crystal  space group  method  polycrystalline shear modulus in the Voigt-Reuss-Hill approximation [GPa]  VRH Young's modulus [GPa]  maximum phonon frequency at Γ (simulation cell) [1/cm]  mixing enthalpy with respect to Fm-3m Rb2Se and Fm-3m Rb2Te [meV atom⁻¹]  polycrystalline Poisson's ratio ν (Hill average)  v_L (polycrystal) [km/s]
Rb6 Se1 Te2  Immm, orthorhombic  PET-OMAD-S (machine-learned potential)  6.51  16.82  98.03  4.421  0.291  2.583